| crystal | symmetry | functional | remark | result |
|---|---|---|---|---|
| RuIrAgCu | P3m1 | r2SCAN | - | average volume per atom 14 Å³ per atom |
| HfWAlC | P6̄m2 | PET-OMAD-S (machine-learned potential) | without LO-TO splitting | highest optical phonon frequency at Γ 656 1/cm |